First-principles data

solid Nb(C11H19N2)3Cl2 (C11H19N2 has SMILES CC(C)(C)c1cc(C(C)(C)C)[n-]n1), molecular crystal, SG P21/c, 4 f.u./primitive cell; r2SCAN+rVV10//rev-vdW-DF2 (remark: the same calculation in rev-vdW-DF2 missed its lab check on differences between like compounds); electronic sublimation energy (no vibrational corrections): 179.0 kJ mol⁻¹; molar enthalpy of sublimation at T = 298 K, taken as the electronic sublimation energy minus 2RT: 174.1 kJ mol⁻¹
wurtzite gallium(III) nitride in P6_3mc, Ge on the Ga site paired with Mn on the Ga site (Ge_Ga–Mn_Ga), charge +1, spin 2, about C1 symmetry, nucleus: Ga with 4 N at 1.93 to 1.98 Å, 3.18 Å from the atom with the most spin; HSE06 (remark: the isotropic part lacks core polarization); A_iso(⁶⁹Ga): 17.2 MHz; Ga-69 dipolar hyperfine constant A_dip (A∥ = A_iso + 2A_dip): 0.93 MHz
t-HfO2:Tm (P42/nmc) with 6.25% Tm on the cation sublattice and 1.56% charge-compensating V_O on the O sublattice, stress-free, Hf30Tm2O63 SQS supercell, one configuration; HSE06 (remark: not checked against measurements; the tetragonal cell is distorted, and is tetragonal only on average); direction-averaged optical permittivity: 4.39
one boron atom incorporated on the aluminum sublattice in the outermost plane of the aluminum-terminated (100) face of NiAl; r2SCAN+rVV10 on rescaled rev-vdW-DF2 geometries (remark: the same calculation in rev-vdW-DF2 missed its lab check on pure metals; the clean slab may be magnetic); reaction energy of B-for-Al substitution by BH3 gas, with 3/2 H2(g) and solid Al as by-products: 0.00 eV
MoC in P-6m2, Li migration by the vacancy mechanism, on Mo's site, paired with a vacancy of Mo; r2SCAN (remark: this method missed its lab check); extrinsic diffusion activation energy (fixed vacancy concentration): 1.93 eV
the aqueous oxidation of the Si-Si bond of SiH3-SiH3 (a cluster model of silicon) by Br2, 3 further explicit waters, etchant at 1 mol/L, one-step oxidation; r2SCAN-D4/SMD//B3LYP-D4 (remark: this method missed its lab check; the change with temperature is unreliable); log10(k_Eyring/s⁻¹) per bond at 80 °C with 1 mol/L etchant: 3.9
free-standing Hf0.5Zr0.5O2 slab (parent phase: polar orthorhombic Pca21, orientation: (010), cation layers: 6), polar axis c, Hf and Zr in alternate planes, 2×1 cell, bare, doped with 2 Gd for Hf and 1 O vacancy per 53 Å² cell, dopants in the outermost cation layer; r2SCAN+rVV10 (remark: not checked against measurements; the k-mesh can miss a band edge; 4f levels left out); IE (dopant-side face): 6.30 eV; far-side ionization potential (IP): 8.08 eV; EA (surface nearest the dopants): 2.49 eV; E_vac − E_CBM at the far surface: 4.27 eV; calculated band gap (counting any surface states): 3.8 eV
monoclinic zirconium oxide, Sr on the Zr site paired with an O vacancy (Sr_Zr–V_O), charge -1, spin 1/2, on the O site with 3 Zr at a mean 2.09 Å, about C1 symmetry, nucleus: Zr with 7 O at 2.04 to 2.29 Å, 3.53 Å from the atom with the most spin; HSE06 (remark: hardly checked against measurements for such a metal; much of the isotropic part may be the PAW potential's error; the isotropic part is numerically unsure by about 3 MHz; the orbital term is left out, and may be large; the isotropic part lacks core polarization); ⁹¹Zr isotropic hyperfine coupling constant: -9.26 MHz
a Ga dangling bond (backed by three N) with added S near the interface of Si3N4 on the polar faces of GaN, 0.6 Å into the GaN from interface 1, the Ga face, (0001), of GaN against Si3N4; HSE06 (remark: one site in one model; a metastable level; a lower structure may be missing; the passivant also bonds to other atoms; its rebonding leaves an atom further out short of a bond; this method missed its lab check); (+1/0) charge transition level above the VBM of GaN: 2.02 eV
gas-phase dissociative electron attachment e⁻ + SiCpCl3 → SiCl3⁻ + Cp; CCSD(T)//ωB97X-D3(BJ) (remark: not checked against measurements); thermodynamic threshold energy at 0 K: 0.38 eV
Al(CH3CH(CH2)CH3)Cl2* → AlCl2* + CH3CH(CH2)CH3* on RuAl(110) (mixed Al/Ru termination); r2SCAN+rVV10//rev-vdW-DF2 (remark: the same calculation in rev-vdW-DF2 missed its lab check; the slab's lower magnetic state isn't used); energy barrier for the surface reaction from the adsorbed initial state: 0.56 eV; E_TS relative to the gas-phase reactant: -2.34 eV
amorphous oxide of Ga and Zn in the atomic ratio 1:5, O atom (bonded to 4 Zn at 1.93 to 1.98 Å), sample 4, generated by quenching, no defect introduced; r2SCAN with semicore states (remark: such values missed their lab check; a learned potential made the glass); electric quadrupole coupling constant C_Q of the O-17 nucleus: 1.58 MHz
Ge(100)-(2×1), with one OH and one H on each dimer, and every OH on the same side of the row, surface O atom (bonded to H, and to Si of the adsorbate; accepting an H bond from O; 0.4 Å above the adsorbate-free surface's top heavy atom) beside reacted Si2H6 (split into H3OSi (with OH from the slab, on Ge) and H4Si (with no bond to the surface)), coverage 0.78 per nm²; r2SCAN ΔSCF on r2SCAN+rVV10 geometries (remark: its lab check passed, but had no case like this; other products may be lower); BE(O 1s) relative to E_vac of the surface prior to adsorption (single-line experimental calibration): 537.36 eV
tetragonal Al3Hf in I4/mmm, unsupported 2.88-nm-thick nanosheet with (001) faces, made, D0₂₂ structure, 13 atomic layers, Al-terminated on both faces, 300 K, current along [110]; PBEsol on rescaled r2SCAN geometries (remark: not checked against measurements); width-normalised ballistic conductance for a chemical potential shift of -0.2 eV: 14.6 G₀/nm; width-normalised ballistic conductance for a chemical potential shift of -0.1 eV: 14.3 G₀/nm; width-normalised ballistic conductance for a chemical potential shift of +0.1 eV: 14.4 G₀/nm; width-normalised ballistic conductance for a chemical potential shift of +0.2 eV: 14.0 G₀/nm
wurtzite ZnO in P63mc, Ru on Zn's site; r2SCAN (remark: the spin is unsure); unpaired electron number in the q = +3 state: 1; unpaired electron number in the q = +2 state: 0.0
cubic Rh (metallic rhodium) in Fm-3m, germanium atoms randomly occupying rhodium lattice sites, 2.9 defects per 100 lattice sites, static lattice, directionally averaged; PBEsol + Kubo-Greenwood; ρ_res: 10.3 μΩ cm; ratio of residual resistivity ρ_0 to defect content: 3.6 μΩ cm per % of sites
rutile titania, Al on the Ti site paired with Mg on the Ti site (Al_Ti–Mg_Ti), charge 0, spin 1/2, about C1 symmetry, nucleus: O with 1 O at 1.33 Å, 1 Al at 1.94 Å, 1 Mg at 2.29 Å and 1 Ti at 2.63 Å, 1.33 Å from the atom with the most spin; DD-PBE0 on HSE06 geometries (remark: a lower, rearranged state exists); isotropic hyperfine parameter a for ¹⁷O: -31.0 MHz; ¹⁷O anisotropic hfi parameter (A∥ − a)/2: -74.7 MHz; Voronoi atomic spin population ρ: 0.416 electrons
W(110), with half a layer of O in threefold hollows (2×1), Hf atom (in C6H18HfN3; bonded to 3 N, and to 2 O of the surface) of the adsorbed product of the step Hf(NMe2)4 → Hf(NMe2)3* + NMe2*, coverage 0.88 per nm²; r2SCAN ΔSCF on r2SCAN+rVV10 geometries (remark: not checked against measurements; the product may have lower forms; less sure for a transition metal in a compound); ΔBE(Hf 4f7/2) + Φ(adsorbate-free surface), relative to Hf coordinated to 4 N in gaseous Hf(NMe2)4: 0.51 eV; initial-state part of the Hf 4f7/2 shift (relative to Hf bonded to 4 N in gaseous Hf(NMe2)4, after adding the adsorbate-free surface's work function): 2.40 eV; final-state (screening) part of the Hf 4f7/2 shift (relative to Hf bonded to 4 N in gaseous Hf(NMe2)4, after adding the adsorbate-free surface's work function): -1.89 eV
decomposition of adsorbed Mo(N(CH3)2)2 to Mo(N(CH3)2)* + N(CH3)2* on the Si-terminated Mo5Si3(110) slab; rev-vdW-DF2; breaking Mo-N bond distance at the TS: 3.44 angstrom; imaginary frequency of the transition state (magnitude, rigid slab): 62 cm⁻¹; net charge on the adsorbate at the saddle point (Bader partitioning): -0.50 e; zero-point energy correction to the forward activation energy: -0.02 eV
tetragonal ordered In0.5Al0.5P in P-4m2, Ir on the Al site (Ir_Al); DD-RSH-CAM (remark: spin-orbit coupling matters here, and is left out; less sure for a partly filled d or f shell; a charge may not be stable; a lower state may be missing); (1+/2+) thermodynamic transition level above the valence band edge: 0.22 eV; (1+/2+) thermodynamic transition level below the conduction band edge: 2.15 eV
SiO2/Si0.75Ge0.25(110) strained to Si, interstitial H (charge +1; 1.4 Å into the Si0.75Ge0.25 from the interface; nearest its centre are H at 0.0 Å, Si at 1.6 Å and Si at 1.7 Å) in a stack; PBEsol on HSE06 geometries (remark: atoms' shifts narrowly missed their lab check; one small model of the interface); initial-state Si 2p XPS shift produced by the defect at a single atomic site 1.6 Å from its center: 0.88 eV; initial-state Si 2p XPS shift produced by the defect at a single atomic site 1.7 Å from its center: 1.03 eV; initial-state O 1s XPS shift produced by the defect at a single atomic site 2.5 Å from its center: 0.62 eV; initial-state Si 2p XPS shift produced by the defect at a single atomic site 3.0 Å from its center: 0.38 eV; initial-state Si 2p XPS shift produced by the defect at a single atomic site 3.1 Å from its center: 0.38 eV; initial-state ΔBE(Si 2p) due to the defect (avg. of 2 atoms, 3.2 Å from defect center): 0.47 eV
amorphous InGaZnO4 generated with a cooling rate of 3 K/ps, O atom (bonded to 1 Ga and 2 Zn; 2.83 Å from the defect) at an O vacancy holding one H (charge -1; as H on metal; the missing O was bonded to 2 Ga and 2 Zn; nearest metals Ga at 1.6 Å, Zn at 1.7 Å, Zn at 2.0 Å, Ga at 2.5 Å and Zn at 3.4 Å); LAK on r2SCAN geometries (remark: such values missed their lab check; a learned potential made the glass; it may ionize in a larger cell; metals trap two of the electrons, and in HSE06 such forms are almost never as stable as charge +1); electric quadrupole coupling constant C_Q of the O-17 nucleus: 4.27 MHz
amorphous oxide of In and Ga in the atomic ratio 1:5, O atom (bonded to 3 Ga; 3.17 Å from the defect) at an O vacancy holding one H (charge -1; as H on metal; the missing O was bonded to 3 Ga; nearest metals Ga at 1.9 Å, Ga at 2.1 Å, Ga at 2.2 Å, Ga at 3.2 Å and Ga at 3.3 Å); r2SCAN (remark: such values missed their lab check; a learned potential made the glass; metals trap two of the electrons, and in HSE06 such forms are almost never as stable as charge +1); electric quadrupole coupling constant C_Q of the O-17 nucleus: 5.48 MHz; EFG tensor asymmetry: 0.31
clean SnO2(110) (rutile), ligand transfer O* + COF2 → O-COF* + F*, which hands F to a top Sn atom (originally bonded to 5 O), 1.29 nm² slab cell; r2SCAN+rVV10 (remark: sensitive to the slab's thickness; the saddle covers only a later part of the step); ΔE_ZPE for the barrier measured from the adsorbed state: -0.04 eV; zero-point correction to the apparent activation barrier, measured from the separated reactants: 0.03 eV